[DFT-r2SCAN] amorphous InGaZnO4 (cooled at 3 K/ps), Ga atom (bonded to 5 O; 3.42 Å from the defect) at an O vacancy (charge +2; the missing O was bonded to 3 In and 1 Zn; nearest metals In at 2.2 Å, In at 2.3 Å, In at 2.6 Å, Zn at 2.7 Å and Ga at 3.1 Å) (remark: such values missed their lab check; a learned potential made the glass; the sign means little, as η is near 1): quadrupole interaction constant C_Q of the ⁷¹Ga nucleus = 21.9 MHz, asymmetry ηQ of the quadrupole coupling tensor = 0.92